1. α-cristobalite SiO2(101) surface with 4.9 single silanol groups per nm², band of the O-H stretch of OH bonded to Zr (the highest in wavenumber of 3 such; one mode per cell) at the reacting site before the step Zr-O-H* + HfCl4 → Zr-O-HfCl3* + HCl (earlier: ZrCl4 binds at O-H and loses Cl as HCl, then H2O replaces the grafted group's Cl with OH, releasing HCl (three times)), computational cell 1.6 nm² in area: rev-vdW-DF2 mean length of the stretching bonds 0.965 Å